{"formula": "Pt1 Se4 Sn1", "case": "freestanding sheet, +1.2% uniaxial strain in its plane, at right angles to a shortest lattice vector", "xc": "LDA", "strain energy per atom [meV/atom]": 1.075, "uniaxial stress (tension positive) [N/m]": 0.819}
{"formula": "ordered Ta₀.₅Nb₀.₅MoS₄", "sg": "Imm2", "case": "-1% biaxial strain in the (010) plane", "xc": "PBE+D3(BJ)", "strain energy per atom [meV/atom]": 3.334, "average in-plane normal stress (+ tensile, − compressive) [GPa]": -2.736}
{"formula": "Ge3Hf3N8", "sg": "P-6", "case": "+2% biaxial strain in the (0001) plane, other dimensions held", "xc": "PET-OMat-S (machine-learned potential)", "strain energy per atom [meV/atom]": 11.91, "average in-plane normal stress (+ tensile, − compressive) [GPa]": 6.205}
{"formula": "Co11 Mo2 Ni1 Ta2", "sg": "Amm2", "case": "-1.5% biaxial strain in the (001) plane", "xc": "MACE-MPA-0 (machine-learned potential)", "strain energy per atom [meV/atom]": 7.182, "average in-plane normal stress (+ tensile, − compressive) [GPa]": -6.577}
{"formula": "alpha-cesium tin bromide", "case": "-0.5% biaxial strain in the (110) plane", "xc": "LDA", "strain energy per atom [meV/atom]": 0.233, "average in-plane normal stress (+ tensile, − compressive) [GPa]": -0.202}
{"formula": "Co3 Ni1 Si8", "sg": "I4/mmm", "case": "+2% biaxial strain in the (001) plane", "xc": "PET-OMat-S (machine-learned potential)", "strain energy per atom [meV/atom]": 5.956, "average in-plane normal stress (+ tensile, − compressive) [GPa]": 3.687}
{"formula": "VFe2Al", "sg": "Fm-3m", "case": "+2% biaxial strain in the (110) plane, other dimensions held", "xc": "SevenNet-l3i5 (machine-learned potential)", "strain energy per atom [meV/atom]": 12.85, "average in-plane normal stress (+ tensile, − compressive) [GPa]": 8.504}
{"formula": "C1 Ge4 Si3 Sn2", "sg": "Imm2", "case": "-1% biaxial strain in the (001) plane", "xc": "PET-OMAD-S (machine-learned potential)", "strain energy per atom [meV/atom]": 1.530, "average in-plane normal stress (+ tensile, − compressive) [GPa]": -1.168}
{"formula": "Ba2LaTaO6", "sg": "R-3", "case": "+4.5% biaxial strain in the (0001) plane, other dimensions held", "xc": "GGA-PBE", "strain energy per atom [meV/atom]": 52.01, "average in-plane normal stress (+ tensile, − compressive) [GPa]": 9.878}
{"formula": "Ir1 Mn6 Pt1", "sg": "P6̄m2", "case": "+1.5% biaxial strain in the (0001) plane", "xc": "r²SCAN", "remark": "doubtful: it includes the strain energy of another functional's geometry", "strain energy per atom [meV/atom]": 18.03}
{"formula": "SiO₂ (silica)", "sg": "Ima2", "case": "-1.6% biaxial strain in the (001) plane", "xc": "PET-MAD-S 1.6 (machine-learned potential)", "strain energy per atom [meV/atom]": 3.226, "average in-plane normal stress (+ tensile, − compressive) [GPa]": -1.824}
{"formula": "Pt1 Se4 Zr1", "sg": "P2/m", "case": "+1.12% shear strain between [001] and [010]", "xc": "SevenNet-0+D3(BJ) (machine-learned potential)", "strain energy per atom [meV/atom]": 0.121, "τ_shear [GPa]": 0.158}